Computed values

We ran HSE06@PBE on In3Al5N8 [P3m1] and found that its calculated energy gap is 1.5 eV. We ran PBE0@PBE on GaAlSb$_{2}$ [P3m1, no. 156] (-1.5% uniaxial strain along [11-20]) and found that its calculated energy gap is 1.6 eV. In experiments on CsTlCl3 (double perovskite), the band gap is 2.5 eV (indirect). When cesium thallium trichloride [Fm$\bar{3}$m, no. 225] is calculated with LDA, the calculated energy gap is 0.3 eV. When NbMoSe3S [P3m1] (+1.5% biaxial strain in the (0001) plane) is calculated with LDA, the calculated energy gap is 0.0 eV. We ran PBEsol on YGaInN$_{3}$ [P3m1, no. 156] and found that its calculated energy gap is 1.2 eV. We ran r2SCAN on BaAl$_{2}$TiO$_{6}$ [P4/mmm, no. 123] (at 1.5 GPa) and found that its calculated energy gap is 0.6 eV. In the lab, unstrained HfSiO4 (amorphous) shows a band gap of 6.0 eV. We ran PBEsol on hafnium orthosilicate [P2, no. 3] (+1.5% shear strain between [001] and [010]) and found that its calculated energy gap is 4.7 eV. When Ag$_{2}$H$_{2}$OSe [Pm, no. 6] (+1.5% shear strain between [010] and [100]) is calculated with HSE06+D3(BJ) (remark: doubtful: the step to a band edge, which was taken from another method's bands, may not hold here), the calculated energy gap is 0.5 eV. When Sn2Si3Ge5 [I-4m2] (-1.2% biaxial strain in the (001) plane) is calculated with HSE06, the calculated energy gap is 0.8 eV. When Pb$_{2}$GeSiO$_{8}$ [Pm, no. 6] (on the lattice of Sn2GeSiO8) is calculated with PBEsol, the calculated energy gap is 0.8 eV. We ran revTPSS on cubic SrMoO3 [Pm-3m] and found that its calculated energy gap is 0.0 eV. Measurements on Sb2O5 (phase not stated) find a band gap of 3.0 eV (anodic passive film on the metal). When Sb2O5 [P21/c] (+1.6% biaxial strain in the (100) plane, other dimensions held) is calculated with HSE06, the calculated energy gap is 1.7 eV. As measured, GeBiSbTe4 (R-3m) has a band gap of 0.2 eV (trigonal). We ran r2SCANh on GeBiSbTe4 [R-3m] and found that its calculated energy gap is 0.9 eV. Experiment gives HgS (α (cinnabar, hexagonal), P3121) a band gap of 2.0 eV. We ran PBEsol0 on wurtzite mercuric sulfide [P6$_{3}$mc, no. 186] and found that its calculated energy gap is 0.9 eV. We ran LDA on RuVO$_{4}$ [Cmmm, no. 65] and found that its calculated energy gap is 0.0 eV. Experimentally, unstrained SrTiO3 (Pm-3m) has a band gap of 3.2 eV (bulk). We ran revPBE on cubic strontium titanium oxide (+2.4% uniaxial strain along [111], other dimensions held) and found that its calculated energy gap is 1.9 eV.